{"formula": "SiO₂ (amorphous, 4.1 surface OH per nm²)", "case": "C atom (in a molecule with no bond to the surface; bonded to 3 H and Si; one of 3 alike) of intact adsorbed SiMe3(OMe), areal coverage of 0.69 per square nanometer", "xc": "PBEsol ΔSCF on r2SCAN+rVV10 geometries", "remark": "not checked against measurements; one small patch, and a learned potential made the glass; the surface is metastable, as it has a lower form", "core-level C 1s binding-energy shift (relative to C bonded to 3 H and Si in gaseous SiMe3(OMe)) [eV]": -0.46}